Simulation summary

When CsRhSe2 (space group P-3m1) is calculated with vdW-DF2, the bulk modulus is 44 GPa.

We ran PBEsol on LiCd2GaS4 (space group No. 121) and found that its bulk modulus is 53 GPa.

We ran PET-OMat-S (machine-learned potential) on ScNi2Cu4 (space group I4/mmm) and found that its bulk modulus is 138 GPa.

We ran PET-OMat-S (machine-learned potential) on Sc8Mg3ZnGa4 (space group Pm-3m) and found that its bulk modulus is 65 GPa.

We ran PET-OMat-S (machine-learned potential) on BaSr2Fe3O9 (space group No. 164) and found that its bulk modulus is 122 GPa.

When WRhAl2 (space group No. 65) is calculated with PBEsol, the bulk modulus is 205 GPa.

When Ga8AlInAs2P8 (space group No. 5) is calculated with MACE-MPA-0 (machine-learned potential), the bulk modulus is 79 GPa.

We ran EAM (force field) on Au3Cu2 (space group No. 69) and found that its bulk modulus is 136 GPa.

When wolframite-type gallium tantalate (space group No. 13) is calculated with MACE-MPA-0+D3(BJ) (machine-learned potential), the bulk modulus is 193 GPa.

When LaYbS3 (space group No. 63) is calculated with SOGGA, the bulk modulus is 83 GPa.

We ran SevenNet-0 (machine-learned potential) on VCo2Ni3 (space group No. 8) and found that its bulk modulus is 169 GPa.

When Ba3TaNbTiO9 (space group No. 156) is calculated with SevenNet-l3i5 (machine-learned potential), the bulk modulus is 151 GPa.